orthorhombic TiAsTe (space group No. 71), (100)-oriented surface, 5.3 Å thick layer | LDA | WF 4.4 eV
monoclinic ordered Ge1.5Si1.5N4 (space group No. 9), Sb-for-Ge substitution (site 1 of 3), 1 out of 6 | HSEsol | theoretical largest energy gap near the Fermi level 1.544 eV | theoretical occupied-unoccupied gap 0.992 eV | net spin magnetization integrated over the cell 1 μ_B | largest on-site spin moment 0.147 μ_B
orthorhombic CdZn2S2Se (space group No. 44), (100)-oriented surface, 6.0 Å thick layer | HSE06@PBE | theoretical band gap E_g 2.8 eV
tetragonal Li2Ag4ZnGa (space group No. 123) | PBE (remark: doubtful: the k-mesh, or the interpolation on it, may be too coarse) | D(E) averaged from about 0.4 eV below to about 0.4 eV above E_F 0.252 states/eV per atom